DFT results

| Formula | Space group | Case | Theory | Remark | Formation energy from the elements [eV atom⁻¹] |
|---|---|---|---|---|---|
| Al6AsP5 | #8 | - | LDA | - | -0.6 |
| Sr4Ag | #43 | - | MS-PBEl | doubtful: it includes the strain energy of another functional's geometry | -0.1 |
| W2Mo3S2Se8 | Cm | sheet, 1 layer | PET-MAD-S 1.6+D3(BJ) (machine-learned potential) | - | -0.7 |
| B2 VRu | - | - | BLYP | doubtful: it includes the strain energy of another functional's geometry | -0.2 |
| SrYAu2Zn2 | P-3m1 | - | PET-OMAD-S (machine-learned potential) | - | -0.6 |
| PbZrO3 | Pbam | - | HSE06 | - | -2.5 |
| Mg3Y2Lu2Co2 | P2/m | - | PBEsol | - | -0.1 |
| La2AgAs | #63 | - | PET-MAD-S 1.6 (machine-learned potential) | - | -0.9 |